Calculated properties

AgBC<sub>4</sub>PN<sub>3</sub> (R3m, rhombohedral)
functional: PBEsol
bulk modulus: 42 GPa

ordered ZnS<sub>0.25</sub>Te<sub>0.75</sub> (Amm2, orthorhombic), neutral V<sub>S</sub> defect, 32-atom supercell, referenced to the pure elements
functional: MS1
remark: doubtful: it includes the strain energy of another functional's geometry
formation energy: 3.5 eV

KTlI<sub>2</sub> (R-3m, rhombohedral), (11-20) facet, 12.3-Å-thick slab
functional: LDA
ionization potential: 5.2 eV

AgAlO2 (P63/mmc), (10-10) surface, 7.5 Å film
functional: SG4
electron affinity: 3.9 eV

LaTl<sub>2</sub>P<sub>2</sub>S<sub>7</sub> (C2/m, monoclinic), neutral V<sub>P</sub> defect (next to 4 S), 24-atom supercell, referenced to the pure elements
functional: LDA
remark: doubtful: it includes the strain energy of another functional's geometry
formation energy: 3.1 eV

Ba<sub>3</sub>Fe<sub>2</sub>O<sub>8</sub> (R-3m, rhombohedral)
functional: WC
net magnetic moment: 0.5 μB per atom

ScAg<sub>3</sub>As<sub>2</sub>O<sub>8</sub> (C2/m, monoclinic), S<sub>O</sub> defect (site 1 of 3), substitution level 1/16
functional: MN15
computed widest gap near the Fermi level: 3.964 eV
computed gap between filled and empty levels: 3.964 eV

LaScNi<sub>2</sub>Sn<sub>2</sub> (P-3m1, trigonal)
functional: optB88-vdW
elastic constant C33: 118.9 GPa
elastic constant C44: 45.64 GPa
Poisson's ratio (Hill average): 0.294

Ca<sub>2</sub>GeS<sub>4</sub> (P2<sub>1</sub>, monoclinic), neutral V<sub>Ca</sub> defect (site 1 of 2), 28-atom supercell, referenced to the pure elements
functional: PBEsol+D3
remark: doubtful: it includes the strain energy of another functional's geometry
formation energy: 6.2 eV

Sc<sub>4</sub>SnBi (Imma, orthorhombic)
functional: PBEsol
formation energy: -0.6 eV per atom

CrRu<sub>3</sub> (P6<sub>3</sub>/mmc, hexagonal), (0001) facet, 6.3-Å-thick slab
functional: WC
density of states within about 0.2 eV of the Fermi level: 0.975 states/eV per atom
spin polarisation near the Fermi level: -18.56 %
largest spin moment on one atom: 1.627 μB

Hf<sub>4</sub>GaSnN<sub>2</sub> (P-6m2, hexagonal)
functional: HSE12s
computed band gap: 0.0 eV

Zr<sub>3</sub>CoSi<sub>3</sub> (C2/m, monoclinic), Mo<sub>Zr</sub> defect (7-fold site), substitution level 1/18
functional: HSE12s
density of states within about 0.4 eV of the Fermi level: 0.371 states/eV per atom

AgTl<sub>2</sub>CrCl<sub>6</sub> (C2/m, monoclinic), neutral Cr<sub>i</sub> defect, 30-atom supercell
functional: HLE17
net spin moment of the cell: 15 μB
largest spin moment on one atom: 3.852 μB

Ca<sub>3</sub>Mg<sub>2</sub>Al (Cmmm, orthorhombic)
functional: TM
density of states within about 0.4 eV of the Fermi level: 0.719 states/eV per atom

Li3PS4 (Pmn21), I substituting for S (site 2 of 3), 1 in 16
functional: revPBE0
computed gap between filled and empty levels: 2.199 eV
net spin moment of the cell: 1 μB
largest spin moment on one atom: 0.272 μB

Nb<sub>4</sub>W<sub>2</sub>RuCu (R-3m, rhombohedral)
functional: r2SCAN
lattice constant a: 4.506 Å
lattice constant c: 22.13 Å

NbMoWSSe<sub>5</sub> (Cm, monoclinic)
functional: r2SCAN+D3(BJ)
density of states within about 0.4 eV of the Fermi level: 0.341 states/eV per atom
energy of mixing from NbMo2SSe5 and NbW2SSe5 in the Cm structure: -1.356 meV/atom

zirconium triiodide (ZrI<sub>3</sub>) (P6<sub>3</sub>/mcm, hexagonal), Te<sub>I</sub> defect, Te doping level: 16.7%
functional: r2SCAN+D3(BJ)
remark: doubtful
net spin moment of the cell: 0.500 μB
largest spin moment on one atom: 0.156 μB

Ga6P5Sb (P3m1), Zn substituting for Ga (site 3 of 6), 1 in 18
functional: SOGGA
computed gap between filled and empty levels: 0.000 eV

MnFe2F8 (I-42m)
functional: WC
remark: not the ground state; doubtful: the result may owe much to the strain of another method's geometry
net magnetic moment: 1.4 μB per atom

Y<sub>4</sub>RuPt<sub>3</sub> (P4/mmm, tetragonal), Hf<sub>Y</sub> defect (14-fold site), substitution level 1/16
functional: PBEsol
substitution energy: -0.2 eV

Ag<sub>5</sub>PO<sub>4</sub>Se (P4/nmm, tetragonal), Si<sub>P</sub> defect, substitution level 1/4
functional: r2SCAN
computed widest gap near the Fermi level: 0.595 eV
computed gap between filled and empty levels: 0.000 eV

HfZr<sub>6</sub>In (P4/mmm, tetragonal), neutral V<sub>Zr</sub> defect (next to 4 In and 8 Zr), 32-atom supercell, referenced to the pure elements
functional: PBEsol
formation energy: 1.9 eV

Rb3K2AuBi2 (R-3m)
functional: HSE06
computed widest gap near the Fermi level: 0.793 eV
computed gap between filled and empty levels: 0.793 eV

stannite-type Cu<sub>2</sub>HgGeS<sub>4</sub>, (100) facet, 10.9-Å-thick slab
functional: PBEsol
work function: 5.8 eV

La<sub>2</sub>AgBi (P4/mmm, tetragonal), neutral La<sub>i</sub> defect, 32-atom supercell, referenced to the pure elements
functional: PBEsol
formation energy: 1.7 eV

In<sub>2</sub>GaP<sub>2</sub>As (Pm, monoclinic), neutral V<sub>P</sub> defect (site 4 of 4), 24-atom supercell, referenced to the pure elements
functional: LDA
remark: doubtful: it includes the strain energy of another functional's geometry
formation energy: 2.7 eV

Ta<sub>4</sub>Mo<sub>2</sub>RuCo (R-3m, rhombohedral)
functional: r2SCAN
density of states within about 0.4 eV of the Fermi level: 0.402 states/eV per atom
spin polarisation near the Fermi level: 26.92 %
largest spin moment on one atom: 1.529 μB

Sc3RuCo2Sn3 (P-62m), (10-10) surface, 6.4 Å film
functional: vdW-DF2
remark: doubtful: it includes the strain energy of another functional's geometry
surface energy: 1.1 J/m²

Au<sub>7</sub>In<sub>2</sub>Ga<sub>2</sub> (C2/m, monoclinic)
functional: HSE12
density of states within about 0.4 eV of the Fermi level: 0.227 states/eV per atom

YAu (Cmcm, orthorhombic), (100) facet, 5.5-Å-thick slab
functional: PBEsol
computed band gap: 0.0 eV